Calculated properties

When Ca₂Mn₃ReO₁₆ (Cm, monoclinic) is calculated with rVV10, the mean atomic volume is 15 Å^3/atom.
We ran HSE06 on the (10-10) face of ZnBi₂O₆ (P-31m, trigonal) (9.5 Å film) and found that its mean nearest-neighbour (NN) spacing is 2.040 Å, its extent of the slab's atomic coordinates along the surface normal is 8.602 Å and its shortest interatomic contact is 1.926 Å.
When a neutral missing silicon atom in Sn₂GeSi₃N₈ (R3m, rhombohedral) (28-atom cell) is calculated with HSE06 (remark: doubtful: the k-mesh, or the interpolation on it, may be too coarse), the theoretical energy gap between occupied and unoccupied states is 0.000 eV.
We ran r2SCAN+D3(BJ) on Mg₂HgO₃ (C2/m, monoclinic) and found that its electron effective mass is 0.21 m₀.
When a selenium dopant on an arsenic site (next to 4 In) in In₃AlP₃As (R3m, rhombohedral) (1 in 6) is calculated with r²SCAN, the theoretical max. energy gap near E_F is 1.026 eV and the theoretical energy gap between occupied and unoccupied states is 0.000 eV.
We ran LDA on a freestanding sheet of BiInSb₂Se₆ (Cm, monoclinic) (1 layer) and found that its electron effective mass is 0.15 m₀.
We ran HSE06 on a neutral platinum-on-gallium antisite defect (5-fold site) in La₂Pt₄ZnGa₃ (P-4m2, tetragonal) (30-atom cell) and found that its DOS near E_F (about ±0.4 eV) is 0.494 states/eV per atom.
When a zinc dopant on a gold site (site 2 of 4) in Pt₂PdAu₉ (P4/mmm, tetragonal) (1 in 18) is calculated with r²SCAN, the ΔE_sub is -1.1 eV.
When Zr₂AlC (Cmcm, orthorhombic) is calculated with HSE06, the DOS near E_F (about ±0.4 eV) is 0.279 states/eV per atom.
When Sc₂AgGa₂ (P4/mbm, tetragonal) is calculated with MS0, the DOS near E_F (about ±0.4 eV) is 0.583 states/eV per atom.
We ran HSE06 on the (100) face of Tl₃ClBr₂ (Immm, orthorhombic) (11.5 Å film) and found that its γ_surf is 0.1 J/m².
We ran TM on the (110) surface of NiAgAl2 (P4/mmm) (10.2 Å film) (remark: doubtful) and found that its DOS near E_F (about ±0.2 eV) is 0.341 states/eV per atom.
When CaZnSb₂ (C2/m, monoclinic) is calculated with r²SCAN, the cell parameter a is 6.106 Å, the unit-cell parameter b is 6.110 Å and the unit-cell parameter c is 11.50 Å.
We ran PBEsol on Co₃Pd₃HfGe₄ (Pm, monoclinic) and found that its ΔH_f is -0.4 eV atom⁻¹.
We ran r²SCAN on the (11-20) face of TaNbW₄ (P-3m1, trigonal) (9.0 Å film) and found that its γ_surf is 3.2 J/m².
We ran r²SCAN on a neutral missing gallium atom in Ga₂Al (P4/mmm, tetragonal) (54-atom cell) and found that its DOS near E_F (about ±0.4 eV) is 0.371 states/eV per atom.
When the (11-20) face of MgCrF₆ (P312, trigonal) (12.0 Å film) is calculated with HSE06, the magnetic moment per atom is 0.2 μB per atom.
We ran PBEsol on a neutral Ga interstitial in Ca2Zn7Ga (P-4m2) (30-atom cell, from the pure elements) (remark: doubtful) and found that its ΔE_f is 1.3 eV.
When a neutral palladium-on-tantalum antisite defect in TaPd₅Al (P4/mmm, tetragonal) (28-atom cell, from the pure elements) is calculated with r²SCAN, the ΔE_f is 1.2 eV.
We ran AM05 on the (100) surface of Sr4BiTe2Br (I4/mmm) (16.4 Å film) and found that its ionization potential is 3.2 eV.
When the (001) face of CaMgTaN₃ (P2₁/m, monoclinic) (7.7 Å film) is calculated with HSE06, the mean nearest-neighbour (NN) spacing is 2.099 Å, the extent of the slab's atomic coordinates along the surface normal is 6.970 Å and the shortest interatomic contact is 1.931 Å.
We ran HSE06 on a neutral aluminum-on-titanium antisite defect in Ti₃Ir₂NiAl₃ (P-62m, hexagonal) (27-atom cell, from the pure elements) (remark: doubtful: it includes the strain energy of another functional's geometry) and found that its ΔE_f is 0.6 eV.
We ran HSE06 on the (11-20) face of Zr₄GeC₂As (P-6m2, hexagonal) (5.0 Å film) and found that its work function Φ is 3.4 eV.
When LaY₃Sc₄O₁₂ (Pm, monoclinic) is calculated with HSE06, the theoretical max. energy gap near E_F is 6.141 eV and the theoretical energy gap between occupied and unoccupied states is 6.141 eV.